Calculated properties

PBEsol+D3(BJ) predicts that tetragonal BaAu3Ga (space group I4mm) (remark: doubtful: it includes the strain energy of another functional's geometry) has an E_form of -0.51 eV/atom.